Calculated properties

## amorphous indium-zinc oxide (1:3 In:Zn), Zn atom (bonded to 5 O; to 4 O without the defect; 2.91 Å from the defect) at an O vacancy (charge +2; the missing O was bonded to 1 In and 4 Zn; nearest metals Zn at 2.0 Å, Zn at 2.0 Å, In at 2.3 Å, Zn at 2.8 Å and Zn at 2.9 Å)
LAK on r²SCAN geometries results
remark: such values missed their lab check; a learned potential made the glass; the sign means little, as η is near 1
C_Q (e²qQ/h) of ⁶⁷Zn: 17.3 MHz

## tetragonal (P42/nmc) HfO2 co-doped with Y on 6.25% and Gd on 6.25% of the cation sites, with compensating vacancies on 3.12% of the O sites, zero external stress, random alloy modelled by one Hf28Y2Gd2O62 SQS
HSE06 results
remark: not checked against measurements; the tetragonal cell is distorted, and is tetragonal only on average; 4f levels left out
computed energy gap (counting any defect levels): 6.02 eV

## hydroxylated monoclinic HfO2(-111) surface (2.3 terminal OH/nm², 2.3 bridging OH/nm²), surface Hf atom (bonded to 6 O, and to O of the adsorbate; 1.8 Å below the adsorbate-free surface's top heavy atom) beside intact adsorbed MeOH, coverage = 0.76/nm2
r²SCAN+rVV10 results
d_min(Hf–O): 2.06 Å
largest bonded Hf–O distance: 2.25 Å
Hf–O bond length to the adsorbate: 2.28 Å

## diamond (111) (H-terminated apart from the reacting site), reaction C2H2(g) → C2H2* (addition to dangling bonds; one C atom bonds to each site) at two neighbouring top atoms (bare C and bare C), surface cell area 0.88 nm²
r²SCAN+rVV10 results
remark: its electronic state is in doubt
C-C distance at the transition state (a bond that the reaction forms, shorter of two): 2.65 Å
C-C distance at the transition state (a bond that the reaction forms, longer of two): 2.70 Å
lower bound on ν‡ (imaginary mode, absolute value): 186 cm-1

## interstitial O in a stack of amorphous HfO2 between TiN(001) electrodes, 9.0 Å from the electrode's outer plane at interface 1, in the amorphous HfO2, 8.6×10¹³ per cm²
LAK results
remark: one site in one model
stable charge state for EF at the electrode Fermi level: -2 e
defect-induced gain in Bader electrons of the electrode: -0.96
oxygen Bader charge: -1.34 e

## Si dangling bond (backed by two Si and one O) with P in place of the Si near the interface of HfO2 on Si(001), bottom interface Si(001)/HfO2, no. 2, 0.6 Å on the Si side
HISS results
remark: one site in one model; one charge is only metastable; the same calculation in HSE06 missed its lab check
Et − Ev (+1/0), Si: -0.27 eV

## HF-induced splitting of the Si–N bond in a water-solvated silicon nitride cluster (Si(NH2)(OH)2-N(SiH3)2), plus 3 explicit H2O, etchant conc. 1 M, proceeding associatively
r²SCAN-D4/SMD//B3LYP-D4 results
remark: this method missed its lab check; probably overstates the barrier, as another protonated group would leave first; a lower path may exist; ωB97M-V's Si-N barriers are far below those from measured etch rates
Gibbs energy of activation at 25 °C taken as the largest increase from the reactants or any preceding minimum: 60.9 kJ/mol
log10(k_Eyring/s⁻¹) per bond at 25 °C with 1 mol/L etchant: 2.1

## amorphous gallium-zinc oxide (2:1 Ga:Zn), Ga atom (bonded to 4 O at 1.83 to 1.88 Å), quenched, defect-free, sample ID 2
r²SCAN with semicore states results
remark: such values missed their lab check; a learned potential made the glass
C_Q(⁷¹Ga): -9.0 MHz

## A15 Mo3Ge [Pm-3n]
PBEsol + Boltzmann transport results
remark: the same calculation in r2SCAN missed its lab check
electron mean free path λ at 295 K, from the ρλ product and the phonon-limited resistivity: 6.42 nm
λe (current-weighted, T = 295 K): 6.65 nm

## α-Si3N4, Ag-on-Si substitution, Wyckoff 6c, CN = 4 (N), d_avg = 1.74 Å
G0W0@r²SCAN + r²SCAN relaxation energies results
remark: less sure for a partly filled d or f shell; an unsure finite-size correction; the host's gap may be too narrow; not converged with the cell's size; not checked against measurements
ε(−3/−2) − Ev: 3.72 eV

## amorphous multicomponent oxide with In, Ga and Zn cations in a mole ratio of 5:1:3, O atom (bonded to 3 In and 1 Zn at 2.00 to 2.18 Å), quenched, defect-free, sample ID 2
HSE06 on r²SCAN geometries results
remark: such values missed their lab check; a learned potential made the glass
oxygen-17 quadrupolar coupling C_Q: 2.30 MHz

## ZnInGaO4 [R3m], As-on-In substitution
r2SCAN results
remark: this charge state isn't settled
closest arsenic–oxygen distance, charge state +2: 1.89 Å
As dopant offset from the lattice site at q = +2: 0.00 Å
closest arsenic–oxygen distance, charge state 0: 2.12 Å
As dopant offset from the lattice site at q = 0: 0.02 Å